{"formula": "C15 LuIr2(100) on a tetragonal Zr3GeO8(001) substrate", "xc": "r²SCAN+rVV10", "d_min (film–substrate) [angstrom]": 2.06, "interface dipole potential [eV]": -0.86}
{"formula": "I4/mmm VNi3(112) on I-42d SiO2(101)", "xc": "r²SCAN+rVV10", "d_min (film–substrate) [angstrom]": 1.87, "interface dipole potential [eV]": 0.03}